Calculated properties

1. α-Ge (001) surface, 7.1 Å film, hydrogen-capped: PET-OMat-S (machine-learned potential) surface energy relative to the bulk and H2 molecules 0.469 J/m²
2. diamond cubic Si (111) surface [Fd-3m], 6.3 Å film, hydrogen-capped: rSCAN (remark: doubtful: it includes the strain energy of another functional's geometry) surface energy relative to the bulk and H2 molecules 0.097 J/m²
3. ordered Sn0.25Ge0.75 (001) surface [C2/m], 7.2 Å film, hydrogen-capped: DFT (PBEsol) surface energy relative to the bulk and H2 molecules 0.620 J/m²
4. ordered Si0.5Ge0.5 (100) surface [Pmma], 5.9 Å film, hydrogen-capped: DFT (PBE) surface energy relative to the bulk and H2 molecules 0.229 J/m²
5. 2H-SiC (10-10) surface [P63mc], 13.4 Å film, hydrogen-capped: optB88-vdW (remark: doubtful: it includes the strain energy of another functional's geometry) surface energy relative to the bulk and H2 molecules 0.092 J/m²
6. ordered Sn0.25Si0.25Ge0.5 (100) surface [Pmn21], 6.2 Å film, hydrogen-capped: MACE-MPA-0 (machine-learned potential) surface energy relative to the bulk and H2 molecules 0.250 J/m²
7. alpha-Sn (110) surface, 9.3 Å film, hydrogen-capped: PET-OMAD-S (machine-learned potential) surface energy relative to the bulk and H2 molecules 0.497 J/m²
8. ordered Sn0.25Si0.75 (100) surface [Pmma], 4.0 Å film, hydrogen-capped: DFT (PBEsol) surface energy relative to the bulk and H2 molecules 0.192 J/m²
9. SnSi2Ge3 (010) surface [Cm], 6.1 Å film, hydrogen-capped: PET-OMat-S (machine-learned potential) surface energy relative to the bulk and H2 molecules 0.185 J/m²
10. GeSi5 (11-20) surface [P3m1], 7.8 Å film, hydrogen-capped: optB88-vdW (remark: doubtful: it includes the strain energy of another functional's geometry) surface energy relative to the bulk and H2 molecules 0.192 J/m²
11. ordered Sn0.5Ge0.5 (0001) surface [R-3m], 21.5 Å film, hydrogen-capped: MACE-MPA-0 (machine-learned potential) surface energy relative to the bulk and H2 molecules 0.306 J/m²